DFT results

crystal, space group, case, observed, method, remark, result
orthorhombic Ga2PAs, Pmc2_1, -, -, PBEsol, -, direction-averaged hole mass mh (harmonic mean) 0.181 m0; shear modulus (VRH average) 47.38 GPa; Hill-averaged Young's modulus 118.0 GPa; Poisson's ratio (Hill) 0.245; empirical Vickers hardness estimate 7.155 GPa; longitudinal sound speed in the polycrystalline material 5.416 km s⁻¹
RbIn4I5, -, "(100) thin film, ~11 Å thick ({310} of the parent cubic lattice)", -, r2SCAN, -, ionisation energy 4.81 eV
hexagonal Sc4InC2S, P-6m2, -, -, PET-OMat-S (machine-learned potential), -, C44 42.15 GPa; Poisson's ratio (Hill) 0.230; longitudinal sound speed in the polycrystalline material 6.259 km s⁻¹; polycrystalline transverse sound velocity 3.704 km s⁻¹; Debye temperature ΘD from the average sound velocity 473.0 K
Ba3CaFe2O9, P-3m1, "Ga substituting for Fe, 1 in 6", -, DD-PBE0, -, computed largest gap near EF 1.184 eV; computed electronic gap between occupied and empty levels 0.000 eV; net spin magnetization integrated over the cell 1 Bohr magnetons; highest spin moment of any atom 2.355 Bohr magnetons
CuAl2-type CuIn2, I4/mcm, -, -, HSE06, -, electronic DOS in a window of about ±0.4 eV centered on the Fermi energy 0.302 states/eV per atom
La2In, Pnma, "(001) surface, 14.6 Å film", -, BLYP, doubtful: it includes the strain energy of another functional's geometry, surface energy per unit area 0.66 J m⁻²
monoclinic LaY5As3P3, Cm, -, -, PET-MAD-S 1.6 (machine-learned potential), -, formation energy from the elements -1.84 eV atom⁻¹
monoclinic In2GaN3, Cc, "neutral Li interstitial, vs. pure elements, 36 atoms/cell", -, MACE-MPA-0 (machine-learned potential), -, E_f 0.49 eV
α-cristobalite germanium dioxide, -, -, "GeO2 (quartz, P3121): refractive index = 1.735", HSE06+BSE, -, binding energy E_bind of the lowest momentum-direct exciton 1.002 eV; n at 589 nm including e–h interaction 1.730
monoclinic zinc molybdate, P2_1/c, "Cr dopant on a Mo site, 1 in every 4 substituted", -, HSE06, -, substitution energy E_sub 2.43 eV
Ti2NbSi6, C222, "(001) surface, 13.1 Å film", -, r²SCAN+D3(BJ), -, electronic DOS in a window of about ±0.2 eV centered on the Fermi energy 0.498 states/eV per atom
tetragonal Pt5AlSi, P4/mmm, "Ga dopant on an Al site, 1 in every 4 substituted", -, PBEsol, -, substitution energy E_sub 1.10 eV
Sc2FePt, -, "(110) thin film, slab thickness of about 11 Å", -, r2SCAN, "doubtful: the cells may differ in a second way, such as a distortion that only some of them made, so their differences needn't come from the stated change", electronic DOS in a window of about ±0.2 eV centered on the Fermi energy 0.658 states/eV per atom
tetragonal CaMgLa2(110) surface, P4mm, t_film = 10.4 Å, -, BEEF-vdW, doubtful: it includes the strain energy of another functional's geometry, surface energy per unit area 0.72 J m⁻²
La2AgGa10, C2/m, -, -, r²SCAN+D3(BJ)-ATM, -, electronic DOS in a window of about ±0.4 eV centered on the Fermi energy 0.283 states/eV per atom
In2Al5P2As5, Cm, "Pb substituting for In (next to 4 As), 1 in 6", -, LDA, doubtful: it includes the strain energy of another functional's geometry, substitution energy E_sub 1.47 eV